First-principles data

Compound; Case; Functional; Remark; ⁷¹Ga NMR quadrupolar coupling parameter C_Q [MHz]
amorphous InGaZnO4; "Ga atom (bonded to 4 O; 3.89 Å from the defect) at interstitial H (charge -1; as H on metal; nearest metals Zn at 1.7 Å, In at 2.1 Å, Zn at 2.9 Å, Ga at 3.0 Å and In at 3.2 Å)"; HSE06 on r2SCAN geometries; "such values missed their lab check; a learned potential made the glass; usually not the lowest form at this charge; includes a lasting rearrangement of the glass"; 9.6